Calculated properties

When amorphous InGaZnO4 with an O vacancy, quenched at a rate of 270 K/ps is calculated with HISS (remark: a learned potential made the glass; not checked against measurements; some of its traps are shallow in r2SCAN, and may ionise in a larger cell), the standard deviation over sites of the transition level (+2/0) is 0.41 eV, the standard deviation over sites of the transition level (+2/0, after any downhill hop at each charge) is 0.41 eV and the standard deviation over sites of the transition level (+2/0, with both charges kept at one site) is 0.37 eV.